Simulation summary

amino-functionalized HfO₂(001) (monoclinic phase, μ-NH₂ coverage 3.8/nm², μ-OH coverage 3.8/nm²), reaction O-H* + HfCl4 → O-HfCl3* + HCl at a full inhibitor layer of aniline (bound by aniline + NH2* → C6H6N* + NH3; 3.8 per nm²), 1.06 nm² cell, gas at 10 Pa | transition-state theory on HSE06-D3(BJ)//r2SCAN+rVV10 (remark: not checked against measurements; from a constrained structure, not a true saddle; the slab has a lower form; the true top may be higher; with estimated vibrations) | decadic logarithm of the rate coefficient in s⁻¹ for reaction out of the adsorbed state at 250 °C: -8.9